First-principles data

Formula; Space group; System; Functional; Remark; Result
cubic indium oxide; -; Cr in an interstitial position; r2SCAN with HSE06 band edges; further charges may be stable; "zero phonon line (electron capture at charge +4) 2.28 eV; relaxation energy (electron capture at charge +4) 1.06 eV; mean phonon energy (electron capture at charge +4) 58 meV; lower bound on the Huang Rhys factor (electron capture at charge +4) 18.2; classical barrier to nonradiative capture (electron capture at charge +4) 0.35 eV; emission peak if radiative (electron capture at charge +4) 1.22 eV"
HgZn2Te3; Cc; interstitial Zn; r2SCAN+rVV10 with HSE06 band edges; further charges may be stable; "zero phonon line (electron capture at charge +1) 0.79 eV; relaxation energy (electron capture at charge +1) 0.16 eV; mean phonon energy (electron capture at charge +1) 17 meV; emission peak if radiative (electron capture at charge +1) 0.63 eV; emission width at 300 K (electron capture at charge +1) 0.22 eV"
monoclinic Zn2WO4 (zinc tungsten oxide); No. 15; Re-on-W substitution; r2SCAN with HSE06 band edges; -; "zero phonon line (electron capture at charge 0) 0.97 eV; classical barrier to nonradiative capture (electron capture at charge 0) 0.06 eV"
stannite Cu2ZnGeSe4; I-42m; N on Se's site; DFT-HSE06; further charges may be stable; "zero phonon line (electron capture at charge 0) 0.73 eV; relaxation energy (electron capture at charge 0) 0.19 eV; mean phonon energy (electron capture at charge 0) 37 meV; emission peak if radiative (electron capture at charge 0) 0.54 eV; emission width at 300 K (electron capture at charge 0) 0.25 eV"
Ca2NbN3; C2/c; N vacancy, site 8f at 0.14 0.44 0.06; r2SCAN with HSE06 band edges; further charges may be stable; "zero phonon line (hole capture at charge +1) 1.27 eV; classical barrier to nonradiative capture (hole capture at charge +1) 0.23 eV; emission peak if radiative (hole capture at charge +1) 0.71 eV"
monoclinic Rb2NaAl6F21 (rubidium sodium aluminum fluoride); No. 5; vanadium-on-Al substitution, Wyck. 4c, x/a = 0.19, y/b = 0.22, z/c = 0.31; r2SCAN with HSE06 band edges; By its imaginary polar vibration the perfect crystal would distort at 0 K, and these numbers are for the undistorted form; zero phonon line (electron capture at charge +1) 5.72 eV
L-antimony(III) oxyfluoride; No. 62; Cl-on-O substitution; r2SCAN+rVV10 with HSE06 band edges; further charges may be stable; "zero phonon line (hole capture at charge -1) 2.97 eV; relaxation energy (hole capture at charge -1) 0.94 eV; mean phonon energy (hole capture at charge -1) 37 meV; emission peak if radiative (hole capture at charge -1) 2.02 eV; emission width at 300 K (hole capture at charge -1) 0.56 eV"
tetragonal barium titanate; No. 99; Ru-on-Ti substitution; DFT-HSE06; By its imaginary polar vibration the perfect crystal would distort at 0 K, and these numbers are for the undistorted form; "zero phonon line (electron capture at charge +1) 1.73 eV; relaxation energy (electron capture at charge +1) 0.91 eV; mean phonon energy (electron capture at charge +1) 74 meV; lower bound on the Huang Rhys factor (electron capture at charge +1) 12.3; classical barrier to nonradiative capture (electron capture at charge +1) 0.19 eV; emission peak if radiative (electron capture at charge +1) 0.82 eV"